Simulation summary

crystal; symmetry; system; functional; result
chalcopyrite BCuS2; -; -; r2SCAN meta-GGA; "volumetric mass density 4.08 g/cm3; energy relative to competing phases -15 meV/atom"
BaI4; P-1; -; r²SCAN+rVV10; formation energy from the elements -1.23 eV per atom
hexagonal YAuGe (yttrium gold germanide); P-6m2; -; BEEF-vdW; net magnetization 0.00 Bohr magnetons per atom
orthorhombic AsIn3S3; Amm2; -; r2SCAN meta-GGA; net magnetization 0.00 Bohr magnetons per atom
orthorhombic AgCu2PSe4; Pmn2_1; temperature: 300; Boltzmann equation in PET-MAD, on a structure that the potential relaxed and DFT didn't; "κ_C/(κ_P + κ_C) at 300 K (phonon BTE, ML potential) 25 %; fractional four-phonon scattering rate Γ_4/Γ_tot of heat-carrying phonons at 300 K from the Boltzmann transport equation (BTE) using an ML interatomic potential 21 %; thermal-conductivity-weighted median phonon mean free path at 300 K from the BTE with a machine-learning interatomic potential 14.6 nm"
hexagonal Ba2SrI6 (barium strontium iodide); P-62m; -; r²SCAN+rVV10; "wavenumber of the softest optical phonon 46 1/cm; maximum phonon frequency ω_max 140 1/cm"
monoclinic MoNaO6P; P2_1/c; -; r2SCAN meta-GGA; static k value 12.0
GaSn2Br5; P21/c; -; HSE06 hybrid DFT; calculated energy gap 3.05 eV